DFT results

* Rh$_{2}$SrGe$_{2}$ in No. 139, at the r2SCAN equilibrium geometry: r2SCAN ρλ along the a axis at constant λ 24.1 ×10⁻¹⁶ Ω m², resistivity–mean free path product for transport along c, constant-λ approximation 16.8 ×10⁻¹⁶ Ω m², ρλ (constant λ, from direction-averaged σ) 21.1 ×10⁻¹⁶ Ω m²
* TlMg$_{2}$Li in No. 225, at the r2SCAN equilibrium geometry: r²SCAN with spin–orbit coupling (remark: the lattice has imaginary phonons at 295 K in one or more functionals) ρλ at constant λ 26.4 ×10⁻¹⁶ Ω m²